{"compound": "an O vacancy with added N near the interface of amorphous SiO2 on amorphous InGaZnO4", "system": "3.1 Å into the amorphous InGaZnO4 from interface 2", "method": "HSE06", "remark": "one site in one model; a metastable level; includes a wider rearrangement of the stack; this method missed its lab check", "E(+3/+2) − E_V, with E_V of amorphous InGaZnO₄ [eV]": 1.49}
{"compound": "Fe on Ga's site with added H near the interface of amorphous HfO2 on amorphous InGaZnO4", "system": "2.9 Å into the amorphous InGaZnO4 from interface 1", "method": "TASK", "remark": "one site in one model; the glass itself may hold the carrier; not checked against measurements", "E(+2/+1) − E_V, with E_V of amorphous InGaZnO₄ [eV]": 0.00}
{"compound": "nitrogen substituting for oxygen together with added fluorine near the amorphous Al₂O₃/amorphous InGaZnO₄ interface", "system": "at a depth of 2.5 Å in amorphous InGaZnO₄ from interface 1", "method": "TASK", "remark": "one site in one model; a metastable level in HSE06; includes a wider rearrangement of the stack; the same calculation in HSE06 missed its lab check", "E(+2/+1) − E_V, with E_V of amorphous InGaZnO₄ [eV]": 1.13}